At the HSE06 level, a (100) film of TaCo<sub>2</sub>Ni (thickness of about 9 Å, with substitution of the outermost Co by Ru) shows a density of states within about 0.2 eV of the Fermi level of 0.396 states/eV per atom, a spin polarisation near the Fermi level of -17.97 % and a largest spin moment on one atom of 1.839 μB.

At the WC level, a (001)-oriented surface of AgZn<sub>4</sub> in Immm, No. 71 (film 13.6 angstroms in thickness) shows a density of states within about 0.2 eV of the Fermi level of 0.309 states/eV per atom.

At the r2SCAN level, the (100) surface of Ba2IrO4 in I4/mmm (10.0 Å film) shows a density of states within about 0.2 eV of the Fermi level of 0.564 states/eV per atom.

According to HSE06, a (010)-oriented surface of Fe<sub>3</sub>B in Pnma, No. 62 (film 9.8 angstroms in thickness) has a density of states within about 0.2 eV of the Fermi level of 0.279 states/eV per atom, a spin polarisation near the Fermi level of -12.82 % and a largest spin moment on one atom of 2.997 μB.